Computed values

Formula; System; Method; Remark; Transition level above valence band of InP (+1/-1) [eV]
H_i near HfO₂/In-terminated InP(001); 4.3 Å into the amorphous HfO2 from interface 1, the upper cation-terminated (001) face of InP against HfO2, bonded to 1 O at charge +1, bonded to 3 Hf at charge -1; HISS; "one site in one model; one charge is only metastable; includes a wider rearrangement of the stack; its depth differs with its charge; the same calculation in HSE06 missed its lab check"; 2.23